Simulation summary

Crystal	Space group	Case	Method	Remark	Result
Ru2Ni5Ge2Si2	P3m1	-	DFT-r2SCAN	-	density of states within about 0.4 eV of the Fermi level 0.554 states/eV per atom
MgTa2O6	P42/mnm	Co substituting for Mg, 1 in 4	DFT (LDA)	doubtful: it includes the strain energy of another functional's geometry	substitution energy 5.32 eV
Ti2Ir2In	P4/mbm	neutral In-on-Ti antisite, 30-atom cell, from the pure elements	DFT-PBEsol	-	formation energy 1.78 eV
Ca$_{5}$Bi$_{3}$	P6$_{3}$/mcm	germanium-on-bismuth substitution (Ge$_{\mathrm{Bi}}$), site fraction 1/12	DFT-r2SCAN	-	substitution energy 0.74 eV
In$_{3}$GaAl$_{2}$Sb$_{6}$	P2	neutral antimony vacancy (V$_{\mathrm{Sb}}$) (next to 1 Al, 1 Ga and 2 In), calculated in a cell of 24 atoms	DFT (LDA)	-	computed gap between filled and empty levels 0.000 eV
Sr$_{4}$Au$_{4}$BiSb	P4/m	-	DFT-HSE06	doubtful: it includes the strain energy of another functional's geometry	formation energy -0.74 eV per atom
gamma-Nb$_{5}$Si$_{3}$	-	platinum-on-silicon substitution (Pt$_{\mathrm{Si}}$), 16.7% Pt substitution	r²SCAN+SOC	-	density of states within about 0.4 eV of the Fermi level 0.612 states/eV per atom
SrIn$_{5}$	P6/mmm	neutral strontium-on-indium antisite (Sr$_{\mathrm{In}}$) (14-fold site), calculated in a cell of 36 atoms	DFT-PBEsol	doubtful	density of states within about 0.4 eV of the Fermi level 0.529 states/eV per atom
TiTa$_{4}$Mo$_{5}$	P4/mmm	(110) face, film thickness 9.0 Å	DFT-PBEsol	-	surface energy 2.82 J/m²
CdAt$_{2}$	P$\bar{3}$m1	sheet, 3-layer-thick film	rev-vdW-DF2	-	cleavage energy 0.22 J/m²
Mg$_{2}$Si$_{2}$P$_{3}$As	C2	tellurium-on-phosphorus substitution (Te$_{\mathrm{P}}$) (site 2 of 2), site fraction 1/12	DFT (LDA)	doubtful: it includes the strain energy of another functional's geometry	substitution energy 1.28 eV
Au4Cu	I4/mmm	(101) surface, 11.3 Å film	DFT-PBEsol	-	density of states within about 0.2 eV of the Fermi level 0.303 states/eV per atom
Cu$_{2}$HgGeS$_{2}$Te$_{2}$	Fmm2	-	DFT-PBEsol	without LO-TO splitting	highest zone-center phonon 306 cm⁻¹
Ir$_{3}$B$_{2}$	Fdd2	neutral boron vacancy (V$_{\mathrm{B}}$), calculated in a cell of 30 atoms	MS0	-	density of states within about 0.4 eV of the Fermi level 0.657 states/eV per atom
Ca$_{3}$Mg$_{4}$Y$_{2}$	P$\bar{3}$m1	(11$\bar{2}$0) face, film thickness 11.0 Å	DFT-HSE06	-	computed band gap 0.00 eV
Au4AgCu2Sn5	P3m1	-	HISS	-	density of states within about 0.4 eV of the Fermi level 0.308 states/eV per atom
HfZr2Sc3CoBi2	Amm2	-	MACE-MPA-0 (machine-learned potential)	-	energy of mixing from Hf4Zr2CoBi2 and Zr2Sc4CoBi2 in the Amm2 structure 48.22 meV/atom
vacancy-ordered double perovskite Rb$_{2}$ZrCl$_{6}$	-	(111) face, film thickness 17.5 Å	DFT-r2SCAN	-	computed band gap 4.07 eV
La$_{2}$Au$_{3}$GaAl$_{4}$	P$\bar{4}$m2	neutral aluminum-on-lanthanum antisite (Al$_{\mathrm{La}}$), calculated in a cell of 30 atoms	MS-PBEl	-	density of states within about 0.4 eV of the Fermi level 0.425 states/eV per atom
BaZnAl$_{3}$	I$\bar{4}$m2	(100) face, film thickness 13.4 Å	DFT-HSE06	-	computed band gap 0.00 eV
Zr4N3	I4/mmm	-	HSEsol	-	density of states within about 0.2 eV of the Fermi level 0.375 states/eV per atom
BaSrAu$_{2}$Sn$_{2}$	Imm2	-	DFT-PBEsol	-	density of states within about 0.4 eV of the Fermi level 0.750 states/eV per atom
Mn$_{3}$Sb$_{2}$	R$\bar{3}$m	(10$\bar{1}$1) face, film thickness 4.5 Å	vdW-DF-cx+SOC	doubtful: it includes the strain energy of another functional's geometry	surface energy 1.04 J/m²
AgAlTe2	I-42d	Pt substituting for Ag, 1 in 8	DFT (LDA)	doubtful: the moment doesn't fit the electron count, so bands are partly filled on this k-mesh	net spin moment of the cell 0.682 μB; largest spin moment on one atom 0.231 μB
CdZn$_{3}$Te$_{4}$	P1	neutral cadmium-on-zinc antisite (Cd$_{\mathrm{Zn}}$) (site 2 of 3), 32-atom supercell, elemental reference states	r²SCAN+SOC	doubtful: it includes the strain energy of another functional's geometry	formation energy 0.00 eV
CsPtF$_{6}$	R$\bar{3}$m	(11$\bar{2}$0) face, film thickness 12.0 Å	DFT-HSE06	-	computed band gap 0.00 eV
BaCaLa	P4/nmm	(100) face, film thickness 5.9 Å	DFT-HSE06	-	computed band gap 0.00 eV
Fe$_{5}$Co$_{5}$PtNi	Imm2	neutral nickel-on-cobalt antisite (Ni$_{\mathrm{Co}}$) (site 3 of 5), 24-atom supercell, elemental reference states	PET-OMat-S (machine-learned potential)	-	formation energy 0.28 eV
V$_{6}$FeIr	Pm$\bar{3}$	-	DFT-PBEsol	-	formation energy -0.35 eV per atom
RhNiCuZn	F$\bar{4}$3m	-	DFT-r2SCAN	-	volume 12.2 Å³ per atom
Y$_{2}$TeSe	R3m	bromine-on-selenium substitution (Br$_{\mathrm{Se}}$), site fraction 1/7	DFT (LDA)	doubtful	density of states within about 0.4 eV of the Fermi level 0.481 states/eV per atom
Re$_{3}$As$_{7}$	Im$\bar{3}$m	germanium-on-arsenic substitution (Ge$_{\mathrm{As}}$) (next to 1 As and 3 Re), site fraction 1/28	DFT-PBEsol	-	density of states within about 0.4 eV of the Fermi level 0.426 states/eV per atom